When tetragonal Sc5PtZn4 (P4/mmm) is calculated with DFT (r2SCAN), the interband ε2 (0.5 eV) is 20, the interband ε2 (0.75 eV) is 7.9, the interband ε2 (1 eV) is 16, the interband ε2 (1.25 eV) is 19, the interband ε2 (1.5 eV) is 19 and the interband ε2 (2 eV) is 14.
We ran DFT (r2SCAN) on monoclinic Zn3Al4 (C2/m) and found that its interband ε2 (0.5 eV) is 204, its interband ε2 (0.75 eV) is 128, its interband ε2 (1 eV) is 73, its interband ε2 (1.25 eV) is 53, its interband ε2 (1.5 eV) is 42 and its interband ε2 (2 eV) is 23.
We ran DFT (r2SCAN) on orthorhombic Au3Sn4As (Cmmm) and found that its interband ε2 (3 eV) is 7.6 and its interband ε2 (5 eV) is 2.8.
We ran DFT (r2SCAN) on tetragonal Ta3Ru5B2 (P4/mbm) and found that its interband ε2 (3 eV) is 32 and its interband ε2 (5 eV) is 17.
We ran DFT (r2SCAN) on La2InGa2 (P4/mbm) and found that its interband ε2 (0.5 eV) is 33, its interband ε2 (0.75 eV) is 39, its interband ε2 (1 eV) is 39, its interband ε2 (1.25 eV) is 36, its interband ε2 (1.5 eV) is 30 and its interband ε2 (2 eV) is 27.
We ran DFT (r2SCAN) on trigonal BiPtTeO6 (P-31c) and found that its interband ε2 (3 eV) is 5.7 and its interband ε2 (5 eV) is 5.4.
When tetragonal HfNi2Pt (P4/mmm) is calculated with DFT (r2SCAN), the interband ε2 (3 eV) is 27 and the interband ε2 (5 eV) is 8.0.
When tetragonal YbFe2P2 (I4/mmm) is calculated with DFT (r2SCAN), the interband ε2 (3 eV) is 9.0 and the interband ε2 (5 eV) is 9.6.